YAuOSe (#67) by PBEsol => effective mass of electrons 0.91 m_e